Simulation summary

## H-elimination step cyclo[CH2CH2CH2CH2CH2]* → cyclo[CH2CH2CH2CH2CH]* + H* on a RuAl(110) slab with Al/Ru termination
harmonic transition-state theory on RPBE//rev-vdW-DF2 results
lg(k_rev/s⁻¹) at 300 °C, site-normalised, unit coverages: 6.7
base-10 logarithm of the reactive sticking coefficient at 300 °C: -12.3